Simulation summary

Crystal & System & Functional & Remark & Quadrupole coupling C_Q of ¹⁷O [MHz] & Field-gradient asymmetry η \\
\hline
amorphous form of InGaZnO₄ & O atom (neighbours Ga at 1.91 Å (which has 5 O), In at 2.10 Å (5 O), In at 2.17 Å (6 O); 2.4 Å from the defect) at an O vacancy holding one H (charge +1; as H on metal; the missing O was bonded to 1 In and 3 Ga; nearest metals Ga at 2.0 Å, Ga at 2.3 Å, Ga at 2.4 Å, In at 2.5 Å and Ga at 3.7 Å) & DFT-r2SCAN & such values missed their lab check; a learned potential made the glass & 6.30 & 0.18 \\